Computed values

Crystal  Case  Method  Remark  Thermodynamic threshold energy at 0 K [eV]
gas-phase DEA reaction ReCl4 + e⁻ → ReCl3⁻ + Cl  -  r2SCAN-D4//ωB97X-D3(BJ)  not checked against measurements; a ground state's spin is unsure  1.19
gas-phase DI channel e⁻ + GeH2Cl2 → 2e⁻ + GeHCl2⁺ + H  -  CCSD(T)//ωB97X-D3(BJ)  not checked against measurements  11.62
the gas-phase dissociative electron attachment e⁻ + TaCl4(OPh) → TaCl3(OPh)⁻ + Cl  -  B2GP-PLYP-D3(BJ)//ωB97X-D3(BJ)  not checked against measurements  2.33
gas-phase DEA channel Se(CF3)Cl + e⁻ → SeCl + CF3⁻  -  CCSD(T)//ωB97X-D3(BJ)  not checked against measurements  0.76
the gas-phase dissociative ionization e⁻ + GeOBr2 → GeOBr + Br⁺ + 2 e⁻  -  PBE0-D3(BJ)//ωB97X-D3(BJ)  not checked against measurements  14.46
gas-phase ion-pair formation e⁻ + AsN → As⁻ + N⁺ + e⁻  parent molecule: arsenic mononitride  ωB97M-V//ωB97X-D3(BJ)  not checked against measurements  18.38
the gas-phase dissociative ionization e⁻ + TiF(NH3) → TiF + NH3⁺ + 2 e⁻  -  CCSD(T)//ωB97X-D3(BJ)  not checked against measurements; a ground state's spin is unsure  11.08
the gas-phase dissociative ionization e⁻ + TiF2(OH) → TiF(OH)⁺ + F + 2 e⁻  -  r2SCAN-D4//ωB97X-D3(BJ)  not checked against measurements  13.76
dissociative ionization of gaseous WCl4(OH) by electron impact to give WCl4 + OH⁺ + 2 e⁻  -  ωB97M-V//ωB97X-D3(BJ)  not checked against measurements  16.43
the gas-phase ion-pair formation e⁻ + SiHFClBr → SiHClBr⁺ + F⁻ + e⁻  -  B2GP-PLYP-D3(BJ)//ωB97X-D3(BJ)  not checked against measurements  10.82
gas-phase ion-pair formation e⁻ + Ir(EtCp)(C2H4) → Ir(C2H4)⁺ + EtCp⁻ + e⁻  -  ωB97M-V//ωB97X-D3(BJ)  not checked against measurements  9.73
gas-phase negative ion formation via e⁻ + CH2FCHF → CH2FCH + F⁻  parent molecule: 1,2-difluoroethyl radical  r2SCAN-D4//ωB97X-D3(BJ)  not checked against measurements; a ground state's spin is unsure  1.86
gas-phase ion-pair formation e⁻ + ZnEt(NMe2) → ZnEt⁺ + NMe2⁻ + e⁻  -  ωB97M-V//ωB97X-D3(BJ)  not checked against measurements  9.41
gas-phase negative ion formation via e⁻ + InFCl → InCl + F⁻  -  ωB97M-V//ωB97X-D3(BJ)  not checked against measurements  -0.63
gas-phase ion-pair formation e⁻ + Cu(acac)(NCMe) → Cu(acac)⁻ + MeCN⁺ + e⁻  NCMe: acetonitrile, acac: acetylacetonato  PBE0-D3(BJ)//ωB97X-D3(BJ)  not checked against measurements  12.61
gas-phase dissociative electron attachment e⁻ + Ag(CNMe) → Ag⁻ + CNMe  CNMe: methyl isocyanide  r2SCAN-D4//ωB97X-D3(BJ)  not checked against measurements  -0.76
gas-phase DEA reaction GaBr3 + e⁻ → GaBr2⁻ + Br  -  PBE0-D3(BJ)//ωB97X-D3(BJ)  not checked against measurements  0.41
gas-phase DI channel e⁻ + IrOF2 → 2e⁻ + IrOF⁺ + F  -  r2SCAN-D4//ωB97X-D3(BJ)  not checked against measurements  14.16
the gas-phase dissociative electron attachment e⁻ + VOBr3 → VOBr2⁻ + Br  -  B2GP-PLYP-D3(BJ)//ωB97X-D3(BJ)  not checked against measurements  0.70
gas-phase dissociative ionization e⁻ + Si(OMe)(OEt) → Si(OEt) + OCH3⁺ (rearranged) + 2 e⁻  -  PBE0-D3(BJ)//ωB97X-D3(BJ)  not checked against measurements  11.87
gas-phase dissociative ionization e⁻ + Zn(NEt2) → Zn⁺ + NEt2 + 2 e⁻  -  CCSD(T)//ωB97X-D3(BJ)  not checked against measurements  10.02
gas-phase ion-pair formation e⁻ + SnH2(thf) → SnH(thf)⁺ + H⁻ + e⁻  thf: tetrahydrofuran  PBE0-D3(BJ)//ωB97X-D3(BJ)  not checked against measurements  7.83
gas-phase dissociative ionization e⁻ + ZnEtI → ZnI⁺ + C2H5 + 2 e⁻  -  CCSD(T)//ωB97X-D3(BJ)  not checked against measurements  11.20
gas-phase dissociative electron attachment e⁻ + SiF3(OMe) → SiF2(OMe) + F⁻  -  CCSD(T)//ωB97X-D3(BJ)  not checked against measurements  3.76
the gas-phase ion-pair formation e⁻ + Co(acac)3 → Co(acac)2⁺ + acac⁻ + e⁻  acac: acetylacetonato  PBE0-D3(BJ)//ωB97X-D3(BJ)  not checked against measurements  6.28
gas-phase electron-impact dissociative ionization Ga(O2CH)3 + e⁻ → O2CH⁺ (rearranged) + Ga(O2CH)2 + 2e⁻  -  PBE0-D3(BJ)//ωB97X-D3(BJ)  not checked against measurements  12.02
gas-phase dissociative ionization e⁻ + TiMe3 → TiMe2⁺ + CH3 + 2 e⁻  -  r2SCAN-D4//ωB97X-D3(BJ)  not checked against measurements  9.34
the gas-phase dissociative ionization e⁻ + Al(NH2) → Al + NH2⁺ + 2 e⁻  -  PBE0-D3(BJ)//ωB97X-D3(BJ)  not checked against measurements  15.30
gas-phase dissociative ionization e⁻ + SH(OEt) → SH + OEt⁺ (rearranged) + 2 e⁻  -  B2GP-PLYP-D3(BJ)//ωB97X-D3(BJ)  not checked against measurements  8.76
MoBr(CO)2⁺ + CO + 2e⁻ channel in electron ionization of gas-phase MoBr(CO)3  -  PBE0-D3(BJ)//ωB97X-D3(BJ)  not checked against measurements; a ground state's spin is unsure  9.84
formation of the SeOCl⁺/Cl⁻ ion pair in electron collisions with free SeOCl2 molecules  -  ωB97M-V//ωB97X-D3(BJ)  not checked against measurements  8.13
dissociative (e,2e) ionization of gas-phase B(CF3) to B⁺ and neutral CF3  -  CCSD(T)//ωB97X-D3(BJ)  not checked against measurements  11.61